Calculated properties

Q: What does PBE+D3 give for Al4SbAs2P in P-42m, No. 111?
A: The E_form is -0.42 eV per atom.